Calculated properties

Within DFT-HSE06, a substitutional Ag impurity at the Ti site in tetragonal SrTiO3 (charge -1, spin 1, about C1 symmetry, nucleus: O with 2 Ti at 1.93 to 1.98 Å and 2 Sr at 2.61 to 2.67 Å, 5.85 Å from the atom with the most spin, mean of 2 alike) (remark: some of the distortion may be the host's own) is found to have a principal ¹⁷O hyperfine value (smallest in size) of -1.78 MHz, a principal ¹⁷O hyperfine value (middle in size) of -1.82 MHz, a principal ¹⁷O hyperfine value (largest in size) of -4.65 MHz and a core-polarization part of the isotropic ¹⁷O hyperfine coupling of 0.72 MHz.
Within r2SCAN + T-matrix and Boltzmann transport, S on O's site in alpha-Ga2O3 [R-3c] (neutral, averaged over directions) (remark: this method missed its lab check) is found to have a threshold defect concentration (lowering the lattice thermal conductivity at 300 K by 10%) of 9.5e+19 cm⁻³.